DFT results

| Crystal | Symmetry | Functional | Result |
|---|---|---|---|
| CrMg2S8Ti3 | R-3m | HSE06 | theoretical Eg (direct) 1.56 eV |
| GeHgSe | C2/m | r2SCAN+rVV10 | intensity reflection coefficient at 450 nm 43 %; intensity reflection coefficient at 550 nm 43 %; intensity reflection coefficient at 633 nm 41 %; intensity reflection coefficient at 650 nm 40 % |